First-principles data

Calculations on atomic H adsorbed on α-quartz SiO2(0001) with 9.7 geminal silanols per nm² (coverage of 0.70 nm⁻²) with r²SCAN+rVV10 yield a deformation energy of the substrate of 0.00 eV, an interaction energy of the deformed adsorbate and surface of -0.09 eV, a nonlocal dispersion contribution to the adsorption energy of -0.04 eV, a change in zero-point energy upon adsorption of 0.03 eV and a highest harmonic vibrational frequency of the adsorbate of 215 cm^-1.